Computed values

Q: What does r²SCAN give for a Zn atom (neighbours O at 1.90, 1.93 and 1.93 Å; H at 1.71 Å; nearest metal In at 2.95 Å; 1.71 Å from the defect) at an O vacancy holding one H (charge -1; as H on metal; the missing O was bonded to 2 In and 2 Zn; nearest metals Zn at 1.9 Å, In at 2.1 Å, In at 2.1 Å, Zn at 2.5 Å and In at 3.2 Å) in amorphous multicomponent oxide with In, Ga and Zn cations in a mole ratio of 5:1:6 (remark: not checked against measurements; a learned potential made the glass; it may ionize in a larger cell; metals trap two of the electrons, and in HSE06 such forms are almost never as stable as charge +1; without the cell's charged background, about 0.2 eV higher per unit of positive charge; with the core hole its sign may differ)?
A: The ΔEB(Zn 1s, initial state) with respect to the pristine-film Zn average is 0.87 eV and the initial-state contribution to the Zn 1s binding energy shift, referenced to the same atom with no defect present is 0.87 eV.

Q: What does r²SCAN give for a Zn atom (bonded to 4 O; 2.47 Å from the defect) at interstitial H (charge +1; as a hydroxyl; nearest metals Zn at 2.3 Å, Zn at 2.5 Å, In at 2.6 Å, Zn at 2.9 Å and In at 2.9 Å) in amorphous In-Zn-O with In:Zn = 1:1 (remark: not checked against measurements; a learned potential made the glass; without the cell's charged background, about 0.2 eV higher per unit of positive charge; with the core hole its sign may differ)?
A: The ΔEB(Zn 1s, initial state) with respect to the pristine-film Zn average is 0.00 eV and the initial-state contribution to the Zn 1s binding energy shift, referenced to the same atom with no defect present is 0.20 eV.

Task: estimate the r²SCAN result for a Zn atom (bonded to 4 O; 2.67 Å from the defect) at interstitial H (charge +1; as a hydroxyl; nearest metals Zn at 2.3 Å, Zn at 2.4 Å, Zn at 2.5 Å, Zn at 2.7 Å and Zn at 2.7 Å) in amorphous Ga-Zn oxide (Ga:Zn = 1:5) (remark: not checked against measurements; a learned potential made the glass; includes a lasting rearrangement of the glass; without the cell's charged background, about 0.2 eV higher per unit of positive charge; with the core hole its sign may differ).
Answer: ΔEB(Zn 1s, initial state) with respect to the pristine-film Zn average -0.32 eV and initial-state contribution to the Zn 1s binding energy shift, referenced to the same atom with no defect present 0.02 eV

Task: estimate the r²SCAN result for a Zn atom (bonded to 4 O; 2.56 Å from the defect) at interstitial H (charge +1; as a hydroxyl; nearest metals Zn at 2.4 Å, Zn at 2.5 Å, Zn at 2.6 Å, Zn at 2.6 Å and Zn at 2.7 Å) in amorphous In-Zn-O with In:Zn = 1:5 (remark: not checked against measurements; a learned potential made the glass; includes a lasting rearrangement of the glass; without the cell's charged background, about 0.2 eV higher per unit of positive charge; with the core hole its sign may differ).
Answer: ΔEB(Zn 1s, initial state) with respect to the pristine-film Zn average 0.02 eV and initial-state contribution to the Zn 1s binding energy shift, referenced to the same atom with no defect present 0.15 eV

Q: What does r²SCAN give for a Zn atom (bonded to 4 O; 3.30 Å from the defect) at interstitial H (charge +1; as a hydroxyl; nearest metals Ga at 2.4 Å, In at 2.7 Å, In at 2.7 Å, Ga at 3.0 Å and Zn at 3.3 Å) in amorphous multicomponent oxide with In, Ga and Zn cations in a mole ratio of 1:3:2 (remark: not checked against measurements; a learned potential made the glass; without the cell's charged background, about 0.2 eV higher per unit of positive charge; with the core hole its sign may differ)?
A: The ΔEB(Zn 1s, initial state) with respect to the pristine-film Zn average is -0.14 eV and the initial-state contribution to the Zn 1s binding energy shift, referenced to the same atom with no defect present is 0.16 eV.

Q: What does r²SCAN give for a Zn atom (bonded to 4 O; 3.62 Å from the defect) at an O vacancy (charge 0; the missing O was bonded to 4 Zn; nearest metals Zn at 1.5 Å, Zn at 1.9 Å, Zn at 2.2 Å, Zn at 2.3 Å and Zn at 3.3 Å) in amorphous In-Zn oxide (In:Zn = 1:3) (remark: not checked against measurements; a learned potential made the glass; includes a lasting rearrangement of the glass; with the core hole its sign may differ)?
A: The ΔEB(Zn 1s, initial state) with respect to the pristine-film Zn average is 0.00 eV and the initial-state contribution to the Zn 1s binding energy shift, referenced to the same atom with no defect present is 0.03 eV.

Q: What does r²SCAN give for a Zn atom (bonded to 4 O; 1.78 Å from the defect) at an O vacancy holding one H (charge +1; as H on metal; the missing O was bonded to 1 In and 2 Zn; nearest metals Zn at 1.8 Å, In at 2.2 Å, Zn at 2.3 Å, In at 2.8 Å and Ga at 3.1 Å) in melt-quenched amorphous InGaZnO4 (quench rate 270 K/ps) (remark: not checked against measurements; a learned potential made the glass; includes a lasting rearrangement of the glass; without the cell's charged background, about 0.2 eV higher per unit of positive charge; with the core hole its sign may differ)?
A: The ΔEB(Zn 1s, initial state) with respect to the pristine-film Zn average is 0.45 eV and the initial-state contribution to the Zn 1s binding energy shift, referenced to the same atom with no defect present is 0.23 eV.

Q: What does r²SCAN give for a Zn atom (with a share of the trapped electrons; neighbours O at 1.89, 2.01 and 2.03 Å; nearest metal In at 2.64 Å; 3.81 Å from the defect) at interstitial H (charge -1; as a hydroxyl; nearest metals Ga at 2.4 Å, Ga at 2.5 Å, In at 2.6 Å, Zn at 3.0 Å and In at 3.1 Å) in amorphous multicomponent oxide with In, Ga and Zn cations in a mole ratio of 5:1:3 (remark: not checked against measurements; a learned potential made the glass; it may ionize in a larger cell; metals trap two of the electrons, and in HSE06 such forms are almost never as stable as charge +1; includes a lasting rearrangement of the glass; without the cell's charged background, about 0.2 eV higher per unit of positive charge; with the core hole its sign may differ)?
A: The ΔEB(Zn 1s, initial state) with respect to the pristine-film Zn average is 0.66 eV and the initial-state contribution to the Zn 1s binding energy shift, referenced to the same atom with no defect present is 0.50 eV.